First-principles data

r²SCAN shifted to the HSE06 gap predicts that Na2B2S7 (C2/c, no. 15) has a direct optical absorption onset E_onset at 1 μm⁻¹ of 3.80 eV, a calculated absorption onset relative to the band gap of 0.28 eV, a direct optical absorption onset E_onset at 10 μm⁻¹ of 4.22 eV, an optical absorption coefficient for vertical transitions at a wavelength of 589 nm of 0.00 per μm and a photovoltaic efficiency limit of a 0.5 μm film from direct optical transitions of 0.3 %.
r²SCAN shifted to the HSE06 gap predicts that In2C3N6 (R-3c, no. 167) has a direct optical absorption onset E_onset at 1 μm⁻¹ of 3.98 eV, a calculated absorption onset relative to the band gap of 0.62 eV, a direct optical absorption onset E_onset at 10 μm⁻¹ of 4.72 eV, an optical absorption coefficient for vertical transitions at a wavelength of 589 nm of 0.00 per μm and a photovoltaic efficiency limit of a 0.5 μm film from direct optical transitions of 0.7 %.
r²SCAN+rVV10 shifted to the HSE06 gap predicts that PbCaNa2Br6 (R3, no. 146) has a direct optical absorption onset E_onset at 1 μm⁻¹ of 4.84 eV, a calculated absorption onset relative to the band gap of 0.02 eV, a direct optical absorption onset E_onset at 10 μm⁻¹ of 4.97 eV, an optical absorption coefficient for vertical transitions at a wavelength of 589 nm of 0.00 per μm and a photovoltaic efficiency limit of a 0.5 μm film from direct optical transitions of 0.0 %.
r²SCAN+rVV10 shifted to the HSE06 gap predicts that AuRb4ICl2 (P2/m, no. 10) has a direct optical absorption onset E_onset at 1 μm⁻¹ of 3.83 eV, a calculated absorption onset relative to the band gap of 0.01 eV, a direct optical absorption onset E_onset at 10 μm⁻¹ of 4.07 eV, an optical absorption coefficient for vertical transitions at a wavelength of 589 nm of 0.00 per μm and a photovoltaic efficiency limit of a 0.5 μm film from direct optical transitions of 0.2 %.